DFT results

According to rev-vdW-DF2//r²SCAN+rVV10, ClF3 adsorbed on Cl-terminated Si(100)-(2×1) with one Cl per dimer atom (molecular adsorption, coverage 0.85 nm⁻²) (remark: not checked against measurements; at best metastable, as a reacted form is lower in r2SCAN+rVV10) has an adsorption energy (negative if bound) of -0.18 eV.
At the RPBE//rev-vdW-DF2 level, Zn(C2H5)F adsorbed on the Mo(110) surface (remark: the same calculation in rev-vdW-DF2 missed its lab check; some starts fell apart, so it may be short-lived) shows an adsorption energy (negative if bound) of -0.53 eV and a formation energy (against Zn(s), CH4(g), HF(g) and H2(g)) of 1.13 eV.